Simulation summary

crystal  method  result
CH3N(C)CH2CH2N(CH3)CH3 adsorbed on Al/Ni-terminated NiAl(110)  rev-vdW-DF2  shortest C–Ni bond length between adsorbate and surface 1.92 angstrom; shortest C–Al bond length between adsorbate and surface 2.26 angstrom; shortest N–Al bond length between adsorbate and surface 2.30 angstrom; longest intra-adsorbate C-N bond length 1.49 angstrom; carbon–carbon bond length in the adsorbate 1.54 angstrom
C6H6* on Ni(111)  rev-vdW-DF2  shortest C–Ni bond length between adsorbate and surface 2.04 angstrom; longest C–C bond in the adsorbed species 1.45 angstrom